Calculated properties

According to r2SCAN, monoclinic In2 Se3 Y7 in C2/m (biaxially strained by +1.5% in the (001) plane) (remark: doubtful: the average over energy may be far from the value at the Fermi level itself, and can even change the other way) has a density of states within about 0.4 eV of the Fermi level of 0.759 states/eV per atom. According to r2SCAN, tetragonal Al1 Nb2 W12 in I4/m (+3% shear deformation between [110] and [001]) has a density of states within about 0.4 eV of the Fermi level of 0.546 states/eV per atom, an energy relative to the unstrained cell of 5.180 meV/atom and a shear stress of 3.475 GPa. At the r2SCAN level, cubic Ga3 Li1 in Pm-3m shows a density of states within about 0.4 eV of the Fermi level of 0.279 states/eV per atom and a highest zone-centre vibration of the computed cell of 317.5 cm⁻¹. At the BEEF-vdW level, ZnTi2O4 in Fd-3m (remark: doubtful: the cells may be in different spin or electronic states, so their differences needn't come from the stated change) shows a density of states within about 0.4 eV of the Fermi level of 0.637 states/eV per atom. At the rVV10 level, trigonal Se10 W4 Zr1 in P-3m1 shows a density of states within about 0.4 eV of the Fermi level of 0.489 states/eV per atom. According to PBEsol, cubic Ag7 Lu1 O12 in Im-3 has a density of states within about 0.4 eV of the Fermi level of 0.363 states/eV per atom. At the HSE12s+SOC level, tetragonal Ba5 Ca2 Sr3 Zn2 in I4mm (I4mm ordering, 29% unlike pairs) shows a density of states within about 0.4 eV of the Fermi level of 1.113 states/eV per atom. At the LDA level, orthorhombic Co1 Cu2 S3 in Pmmn shows a density of states within about 0.4 eV of the Fermi level of 0.693 states/eV per atom.